reaction Rh(CH2CHCHCH2)(Cp)* → Rh(CH2CHCHCH)(Cp)* + H* on Rh(111) by harmonic transition-state theory on optB88-vdW//rev-vdW-DF2 (remark: the same calculation in rev-vdW-DF2 missed its lab check on barriers; an adsorbate's ring lies on the surface, and has nearly left its metal; DFT didn't follow the whole path) -> log10 of the forward rate constant in s⁻¹ (200 °C) 6.3, log10 of the forward rate constant in s⁻¹ (300 °C) 7.4, log10 of the forward rate constant in s⁻¹ (400 °C) 8.1
elementary step CH$_3$OH* → CH$_3$* + OH* on the Ru(0001) surface precovered by acetylacetonate (2.5 per nm²), 1.59 nm² cell, acac: acetylacetonate by harmonic transition-state theory on r²SCAN+rVV10//rev-vdW-DF2 (remark: the same calculation in rev-vdW-DF2 missed its lab check on clean surfaces' barriers; the barrier may be too high, as the path starts above the reactants' lowest state; the barrier may be too low, as DFT didn't follow the whole path) -> log10 of the forward rate constant in s⁻¹ (200 °C) -1.6, log10 of the forward rate constant in s⁻¹ (300 °C) 1.2, log10 of the forward rate constant in s⁻¹ (400 °C) 3.1, log10 of the backward rate constant in s⁻¹ (300 °C, per site at unit coverages) -10.8, log10 of the reaction probability per collision from the gas (300 °C, if the layer doesn't block it) -7.5
MoO$_2$I$_2$* → MoOI$_2$* + O* on Mo(321) precovered with 7.2 CO/nm², lateral cell area: 1.11 nm² by harmonic transition-state theory on r²SCAN+rVV10//rev-vdW-DF2 (remark: the same calculation in rev-vdW-DF2 missed its lab check on clean surfaces' barriers; the layer rearranges into a higher form than its reference, and a lower one may exist; it may split as it lands; the saddle has no imaginary mode on a rigid slab; the surface itself rearranges; may be too fast, as any rise to the separated fragments isn't counted) -> log10 of the forward rate constant in s⁻¹ (200 °C) 10.1, log10 of the forward rate constant in s⁻¹ (300 °C) 10.5, log10 of the forward rate constant in s⁻¹ (400 °C) 10.8
reaction Ir(MeCp)(cod)* → Ir(cyclo[C(CH2)CHCHCHCH])(cod)* + H* on Ir(100), cod: 1,5-cyclooctadiene by harmonic transition-state theory on optB88-vdW//rev-vdW-DF2 (remark: the same calculation in rev-vdW-DF2 missed its lab check on barriers) -> log10 of the forward rate constant in s⁻¹ (200 °C) 7.4, log10 of the forward rate constant in s⁻¹ (300 °C) 8.3, log10 of the forward rate constant in s⁻¹ (400 °C) 9.0, log10 of the reaction probability per collision from the gas (300 °C) 0.0
reaction Co(cyclo[C(CHCH3)CHCHCHCH])* → Co* + cyclo[C(CHCH3)CHCHCHCH]* on Co/Si-terminated CoSi2(110) by harmonic transition-state theory on RPBE//rev-vdW-DF2 (remark: the surface itself rearranges) -> log10 of the forward rate constant in s⁻¹ (200 °C) 10.3, log10 of the forward rate constant in s⁻¹ (300 °C) 11.0, log10 of the forward rate constant in s⁻¹ (400 °C) 11.5